Simulation summary

- non-crystalline In-Ga oxide of metal composition In:Ga = 3:1, 18 Ga atoms, defect-free, quenched sample 6: r2SCAN with semicore states (remark: such values missed their lab check; a learned potential made the glass) site-averaged absolute value of C_Q for ⁷¹Ga (all Ga sites) 16.4 MHz, average absolute ⁷¹Ga NQCC (C_Q) across the 10 sites bonded to 4 O atoms 17.1 MHz, average absolute ⁷¹Ga NQCC (C_Q) across the 6 sites bonded to 5 O atoms 16.4 MHz
- non-crystalline In-Ga oxide of metal composition In:Ga = 1:5, 60 Ga atoms, defect-free, quenched sample 5: LAK on r2SCAN geometries (remark: such values missed their lab check; a learned potential made the glass) site-averaged absolute value of C_Q for ⁷¹Ga (all Ga sites) 17.6 MHz, average absolute ⁷¹Ga NQCC (C_Q) across the 34 sites bonded to 4 O atoms 17.2 MHz, average absolute ⁷¹Ga NQCC (C_Q) across the 25 sites bonded to 5 O atoms 17.2 MHz